First-principles data

- β-Si3N4(10-10) (4.5 NH2/nm², 4.5 NH/nm²), surface N atom (bonded to 2 H and Si, and to Al of the adsorbate; donating an H bond to N; level with the adsorbate-free surface's top heavy atom; one of 2 alike) beside intact adsorbed AlCl3, coverage = 0.76/nm2: r²SCAN ΔSCF on r²SCAN+rVV10 geometries (remark: its lab check passed, but had no case like this) E_B(N 1s) (adsorbate-free surface E_vac = 0, calibrated to one experimental line) 403.18 eV, N 1s core-level shift with respect to the substrate line 1.83 eV, N 1s initial-state shift vs. the substrate line 1.06 eV, N 1s XPS shift due to final-state effects, measured from the substrate's own peak 0.77 eV
- clean (10-10) surface of AlN, surface N atom (bonded to 3 Al, and to C of the adsorbate; level with the adsorbate-free surface's top heavy atom; one of 2 alike) beside reacted hexafluoroacetylacetone (enol) (split into C5H2F5O2 (on Al and N) and F (on Al)), coverage = 1.08/nm2: PBEsol ΔSCF on r²SCAN+rVV10 geometries (remark: its lab check passed, but had no case like this; other products may be lower) E_B(N 1s) (adsorbate-free surface E_vac = 0, calibrated to one experimental line) 402.76 eV, N 1s core-level shift with respect to the substrate line 1.41 eV
- α-cristobalite SiO2(101) surface with 4.9 F atoms per nm², N atom (bonded to 2 C and Sn; one of 3 alike) of intact adsorbed Sn(NMe2)4, coverage = 0.61/nm2: r²SCAN ΔSCF on r²SCAN+rVV10 geometries (remark: its lab check passed, but had no case like this) E_B(N 1s) (adsorbate-free surface E_vac = 0, calibrated to one experimental line) 404.19 eV
- amorphous HfO2 with a surface OH density of 6.7 nm⁻², N atom (bonded to H and 2 C, and to Hf of the surface) of intact adsorbed HNEtMe, coverage = 0.84/nm2: PBEsol ΔSCF on r²SCAN+rVV10 geometries (remark: its lab check passed, but had no case like this; one small patch, and a learned potential made the glass) E_B(N 1s) (adsorbate-free surface E_vac = 0, calibrated to one experimental line) 404.52 eV
- Cu(111) (clean surface), N atom (in C2H6N; bonded to 2 C, and to 2 Cu of the surface) of the adsorbed product of the step Ta(NMe2)5 → Ta(NMe2)4* + NMe2*, coverage = 1.14/nm2: PBEsol ΔSCF on r²SCAN+rVV10 geometries (remark: its lab check passed, but had no case like this; the product may have lower forms; the hole is probably overscreened in this small cell) N 1s BE (vs. E_F, one-point calibration to experiment) 398.05 eV